{"formula": "bromine–krypton neutral-atom pair in isolation", "case": "lowest state identified, spin-unrestricted SCF", "xc": "scalar-relativistic r2SCAN", "number of unpaired electrons (n_α − n_β) at r = 2.2 Å": 1, "number of unpaired electrons (n_α − n_β) at r = 2.4 Å": 1, "number of unpaired electrons (n_α − n_β) at r = 2.6 Å": 1, "number of unpaired electrons (n_α − n_β) at r = 2.8 Å": 1, "number of unpaired electrons (n_α − n_β) at r = 3 Å": 1}
{"formula": "amorphous phase of In-Ga-Zn-O with 2:1:1 cation stoichiometry", "case": "O atom (bonded to 1 In, 1 Ga and 1 Zn; 2.73 Å from the defect) at an O vacancy holding two H (charge +2; as one H on metal and a hydroxyl; the missing O was bonded to 1 In, 1 Ga and 1 Zn; nearest metals Ga at 1.8 Å, Zn at 2.1 Å, In at 2.1 Å, Ga at 3.0 Å and Zn at 3.6 Å)", "xc": "r²SCAN", "remark": "such values missed their lab check; a learned potential made the glass; includes a lasting rearrangement of the glass", "¹⁷O quadrupole coupling C_Q (eQV_zz/h) [MHz]": 3.69, "η_Q": 0.53}
{"formula": "amorphous phase of In-Ga-Zn-O with 10:1:1 cation stoichiometry", "case": "O atom (bonded to 2 Ga and 1 Zn; 3.29 Å from the defect) at an O vacancy holding two H (charge +2; as one H on metal and a hydroxyl; the missing O was bonded to 2 In, 1 Ga and 1 Zn; nearest metals In at 2.1 Å, Zn at 2.2 Å, In at 2.2 Å, Ga at 2.4 Å and Ga at 3.7 Å)", "xc": "LAK on r2SCAN geometries", "remark": "such values missed their lab check; a learned potential made the glass", "¹⁷O quadrupole coupling C_Q (eQV_zz/h) [MHz]": 4.05}
{"formula": "SnCl4 on the bare NiAl(110) surface", "case": "intact molecule, surface coverage 1.08 nm^-2", "xc": "r2SCAN+rVV10", "remark": "partly dissociated, with a bond stretched by over 18%; at best metastable, as a reacted form is lower in r2SCAN+rVV10", "E_def(surface) [eV]": 0.35, "deformation energy of the adsorbate [eV]": 5.74, "interaction term of the adsorption energy, with adsorbate and surface in their deformed geometries [eV]": -9.20, "E_ads,nl (nonlocal dispersion part of the adsorption energy) [eV]": -0.62, "change in zero-point energy upon adsorption [eV]": -0.02, "harmonic wavenumber of the highest-frequency adsorbate mode [1/cm]": 377}
{"formula": "Pt", "sg": "Fm-3m", "case": "free-standing 1.13 nm thick (111) film, 5 atomic layers", "xc": "RPBE on rescaled PBEsol geometries", "g(E_F), electronic density of states per atom at the Fermi level [states/(eV atom)]": 2.87}
{"formula": "L12 Al3Lu", "xc": "RPBE", "remark": "not checked against measurements", "λ": 0.328, "λ_tr": 0.332, "logarithmic mean phonon energy, ω_log [meV]": 21.0}
{"formula": "amorphous phase of In-Ga-Zn-O with 3:1:2 cation stoichiometry", "case": "In atom (bonded to 6 O; 3.84 Å from the defect) at an O vacancy (charge +2; the missing O was bonded to 1 In, 1 Ga and 2 Zn; nearest metals Ga at 1.9 Å, In at 2.4 Å, Zn at 2.4 Å, Zn at 2.9 Å and Zn at 3.0 Å)", "xc": "HSE06 on r2SCAN geometries", "remark": "such values missed their lab check, which had only other elements; a learned potential made the glass; includes a lasting rearrangement of the glass", "C_Q (e²qQ/h) of ¹¹⁵In [MHz]": -375}
{"formula": "In-Zn-O in the amorphous phase (In:Zn at. ratio 1:5)", "case": "Zn atom (neighbours O at 1.93, 1.93, 2.03 and 2.04 Å; nearest metal Zn at 2.82 Å; 4.08 Å from the defect) at an O vacancy holding two H (charge +1; as two H on metals; the missing O was bonded to 4 Zn; nearest metals Zn at 1.8 Å, Zn at 1.9 Å, Zn at 2.3 Å, Zn at 2.4 Å and Zn at 3.1 Å)", "xc": "HSE06 on r2SCAN geometries", "remark": "a learned potential made the glass; the structure isn't a minimum in HSE06; this form is never the stable one in HSE06", "s-projected atomic spin population (PAW sphere) [electrons]": -0.002, "on-site p spin magnetisation within the PAW radius [electrons]": 0.004, "d-orbital spin population in the atom's PAW sphere [electrons]": 0.011}
{"formula": "zinc-blende GeSi", "sg": "F-43m", "case": "Na(Si)", "xc": "HSE06", "remark": "a charge may not be stable; not converged with the cell's size", "trap level E_t − E_v (2−/3−) [eV]": 1.09, "trap depth E_c − E_t (2−/3−) [eV]": 0.00}
{"formula": "the reaction RuCp2* → Ru(cyclo[CCHCHCHCH])(Cp)* + H* on Ru(0001) precovered with 5.0 O per nm²", "case": "1.59 nm² cell", "xc": "harmonic transition-state theory on rev-vdW-DF2", "remark": "this method missed its lab check on clean surfaces' barriers; may be too fast, as any rise to the separated fragments isn't counted", "log₁₀ of the forward rate constant k_f (s⁻¹) at 200 °C": 10.9, "log₁₀ of the forward rate constant k_f (s⁻¹) at 300 °C": 11.2, "log₁₀ of the forward rate constant k_f (s⁻¹) at 400 °C": 11.4}
{"formula": "3R-molybdenum(IV) sulfide", "case": "Na(Mo)", "xc": "DD-RSH-CAM", "highest stable charge state [e]": 0.00}
{"formula": "Ta–N bond cleavage in TaO(OH)2-NHTaO(OH)2 (a cluster model of the oxidized tantalum nitride surface) by F⁻ in aqueous solution", "case": "3 additional explicit H₂O, etchant at 1 mol L⁻¹, path starting with binding of the new group at the metal center", "xc": "B3LYP-D4/C-PCM", "remark": "this method missed its lab check; the metal has fewer neighbors than in many solids, so may react far more easily than its film; the metal may hold too few waters; ωB97M-V's barriers on metals are below measured ones; forms with a further bridge, which can be much lower, were left out", "free energy difference at 25 °C between the two points that fix the ωB97M-V barrier (upper minus lower) [kJ mol⁻¹]": 38.1}
{"formula": "[Fe(C2H6O7P2)(H2O)4] in water", "case": "octahedral, quintet, ligand bound by 2 phosphoryl O, protonated at alcohol O and phosphoryl O ×2; ligand, in any protonation state: 1-hydroxyethane-1,1-diphosphonate", "xc": "ωB97M-V/SMD//B3LYP-D4 with no outer waters", "Fe charge in Knizia's intrinsic atomic orbital scheme [e]": 1.42, "intrinsic atomic orbital charge on the 1-hydroxyethane-1,1-diphosphonate ligand [e]": -1.61, "mean IAO partial charge on the H₂O ligands [e]": 0.05, "partial charge on the most positive H atom from intrinsic atomic orbital analysis [e]": 0.436, "atomic spin population of iron": 3.79}
{"formula": "Si-terminated Mo3Si(110) with an adlayer of NO", "case": "in-plane cell area 1.35 nm²", "xc": "rev-vdW-DF2", "remark": "not checked against measurements; the surface itself rearranges", "average E_ads at 11.8 adsorbates/nm², negative for exothermic adsorption [eV]": -1.97, "average E_ads at 13.3 adsorbates/nm², negative for exothermic adsorption [eV]": -1.78, "average E_ads at 14.0 adsorbates/nm², negative for exothermic adsorption [eV]": -1.71}
{"formula": "GaAl7N8", "sg": "Cm", "case": "Mo(i), ordered phase of the alloy", "xc": "r2SCAN with HSE06 band edges", "remark": "a lower state may be missing; less sure for a partly filled d or f shell; a charge may not be stable; the host's gap may be too narrow", "acceptor ionization energy (0/−) [eV]": 5.10, "trap depth E_c − E_t (0/−) [eV]": 0.13, "trap level E_t − E_v (−/2−) [eV]": 5.14, "trap depth E_c − E_t (−/2−) [eV]": 0.09}
{"formula": "Sc/Ta co-substituted anatase TiO2 with 1 Sc and 1 Ta on the Ti sublattice per 8 f.u.", "case": "lowest-energy configuration found, zero stress", "xc": "r2SCAN+rVV10", "remark": "this method missed its lab check; these methods wrongly put other TiO2 phases below rutile", "energy relative to rutile [meV per formula unit]": -1.6}
{"formula": "the aqueous oxidation of the Si-H bond of SiH(SiH3)2-H (a cluster model of silicon) by H2O2 with NH3", "case": "3 further explicit waters, etchant at 1 mol/L, its parts already together, multistep oxidation", "xc": "LC-ωPBE-D3(BJ)/SMD//B3LYP-D4", "remark": "this method missed its lab check", "activation free energy at 25 °C (largest rise from the reactants or any earlier minimum) [kJ mol⁻¹]": 132.8, "log10(k_Eyring/s⁻¹) per bond at 25 °C with 1 mol/L pre-associated etchant": -10.5}
{"formula": "bare Co(0001) versus amorphous SiO2 with 4.1 OH per nm²", "case": "initial uptake of Mo(C6H6)2 with no inhibitor, precursor at 10 Pa", "xc": "transition-state theory on optB88-vdW//r2SCAN+rVV10 (no better than guessing on published processes)", "remark": "r2SCAN+rVV10 missed its lab check on sticking probabilities; first steps on ideal surfaces, not a film's selectivity; one patch of a glass that a learned potential made; the limits are for a further step that takes 1 s or no time; the slab has a lower form; this approach missed its lab check on selectivity; uptake on Co(0001) may be too high; uptake on SiO2 may be too low", "log10 uptake-rate ratio, Co(0001) over SiO2, at 150 °C (lower bound)": 0.0, "log10 uptake-rate ratio, Co(0001) over SiO2, at 250 °C (lower bound)": 0.5, "log10 uptake-rate ratio, Co(0001) over SiO2, at 350 °C (lower bound)": 1.0, "upper limit of log10(R_Co(0001)/R_SiO2) for uptake at 150 °C": 3.4, "upper limit of log10(R_Co(0001)/R_SiO2) for uptake at 250 °C": 6.2, "upper limit of log10(R_Co(0001)/R_SiO2) for uptake at 350 °C": 8.1}
{"formula": "substitutional As on the S site in freestanding 1T-HfS2 monolayer", "xc": "HSE06", "remark": "such sites, shapes and spins missed their lab check", "net spin polarization N_↑ − N_↓ in the +2 charge state [Bohr magnetons]": 1, "separation between the As atom and its closest neighbour, S, for q = +2 [Å]": 2.30, "net Bader charge of As in the +2 charge state [e]": -0.03, "net spin polarization N_↑ − N_↓ in the +1 charge state [Bohr magnetons]": 0.0, "separation between the As atom and its closest neighbour, S, for q = +1 [Å]": 2.32, "net Bader charge of As in the +1 charge state [e]": -0.53}
{"formula": "trinickel silicide (Ni3Si)", "sg": "Pm-3m", "case": "C trapped at a vacancy of Ni, C in 5-fold Ni coordination", "xc": "r²SCAN", "C Bader charge [e]": -0.67, "QTAIM atomic basin volume of C [Å³]": 7.9}
{"formula": "electron-induced heterolytic cleavage RhO(OH) → Rh(OH)⁺ + O⁻ in the gas phase", "xc": "r2SCAN-D4//ωB97X-D3(BJ)", "remark": "not checked against measurements; a ground state's spin is unsure", "minimum energy thermochemically required for the reaction at 0 K [eV]": 11.37}
{"formula": "elemental silver (Ag)", "sg": "Fm-3m", "case": "interstitial H (H(i)) diffusion, tunneling neglected", "xc": "r2SCAN + harmonic transition-state theory", "remark": "this method missed its lab check on activation energies", "log₁₀ D (D in m²/s) at 100 °C": -9.5, "log₁₀ D (D in m²/s) at 400 °C": -8.2, "log₁₀ D (D in m²/s) at 800 °C": -7.7, "activation energy for diffusion from the Arrhenius slope at 400 °C [eV]": 0.21, "common logarithm of the diffusion frequency factor D₀ in m²/s at 400 °C": -6.7}
{"formula": "interstitial O at the coincidence interface of C54 TiSi2(001) with Ta-terminated WC-type TaN(0001)", "case": "one solute atom in 1.38 nm², cells matched 7:19 at the surfaces, in-plane twist 4.2°, TaN strains -1.2% and -1.8%, abc setting ordered shortest to longest", "xc": "r²SCAN", "remark": "this method missed its lab check; an idealized interface, with no sites tried inside the TaN; the host has moments that may be an artifact; the conductor would break within itself first", "Rice-Wang embrittlement energy per solute atom, signed negative for embrittlers and positive for cohesion enhancers, solute ending up on the TiSi2 fracture surface [eV]": -0.40, "segregation-induced change in W_sep per unit area (solute staying on the TiSi2 fracture surface) [J m-2]": -0.05}
{"formula": "P21/c HfO2 with 18.8% of the cations replaced by Sn", "case": "stress-free, Hf26Sn6O64 SQS supercell, one configuration", "xc": "r2SCAN+rVV10", "remark": "not checked against measurements", "average high-frequency dielectric constant ε_∞": 4.54}